Br6 Cs1 Ge1 Sc1(11-20) [#149], 10.5 Å thick layer by HSE06 -> electron affinity 2.93 eV
Pd1 Te8 Ti1 Zr2, freestanding sheet by HSEsol -> electron affinity 4.71 eV
stishovite (silica) [#136], (100) face, 8.4 Å thick layer by PBEsol -> electron affinity 4.09 eV [expt.: SiO2 (amorphous): electron affinity 0.9 eV (300 K, approximate)]
La1 O2(010) [#12], 8.2 Å thick layer by HSE06 -> electron affinity 0.81 eV
potassium tantalate(10-11) [#148], 13.6 Å thick layer by HSE06 -> electron affinity 1.04 eV
Al2VO5 [Cmcm], (001) surface, 9.6 Å film by N12 -> electron affinity 4.58 eV
Au1 Rb1 Te1(11-20) [#194], 7.0 Å thick layer by HSE12s -> electron affinity 2.57 eV
CdSnSCl2 [Cmcm], sheet, 1 layer by rVV10 -> electron affinity 3.43 eV
Li4 N2 Zn1(11-20) [#166], 5.4 Å thick layer by HSEsol -> electron affinity 2.44 eV
Se1 Si2 [#63], freestanding sheet, 1 layer thick by rVV10 -> electron affinity 4.66 eV
HfS2 [R-3m], sheet, 3 layers by rVV10 -> electron affinity 5.39 eV
Al5 As2 P3, (010) thin film, roughly 8 Å in thickness, a {110} face of the cubic parent, outermost arsenic substituted with nitrogen by PBEsol -> electron affinity 3.96 eV
Cu1 Sb1 Se3 Sn1(110) [#11], 10.7 Å thick layer by SCAN+rVV10 -> electron affinity 4.05 eV
Cs2 Sn1 Te4 Zn2(010) [#12], 6.7 Å thick layer by vdW-DF3-opt1 -> electron affinity 1.97 eV
Ag1 Ba1 Te3 V1(001) [#11], 9.5 Å thick layer by HSE06 (remark: doubtful) -> electron affinity 4.61 eV
Br2 O1 Rb4(100) [#139], 5.4 Å thick layer by HSE06 -> electron affinity 1.19 eV
Ca5 Pb3(10-11) [#193], 10.4 Å thick layer by PBEsol -> electron affinity 2.24 eV
PtSSe [P-3m1], sheet, 1 layer by HSE06+D3(BJ) (remark: doubtful: this k-mesh is coarse for a metal) -> electron affinity 4.67 eV
ScGa2AlO6 [C2/c], (001) surface, 7.7 Å film by LDA -> electron affinity 4.38 eV
Mg4NiO5 [C2/m], (100) surface, 12.8 Å film by HISS -> electron affinity 3.47 eV
Cd2 Se1 Te1(100) [#31], 6.7 Å thick layer by r²SCAN+rVV10 -> electron affinity 3.86 eV
Hf2ZrS4Se2 [C2], sheet, 1 layer by HSE06+D3 -> electron affinity 4.94 eV
As4 Cd2 Si1 Sn1(100) [#82], 14.9 Å thick layer by PBEsol -> electron affinity 4.05 eV
I3 In1 Sn1(0001) [#148], 7.8 Å thick layer by HSE06 -> electron affinity 2.71 eV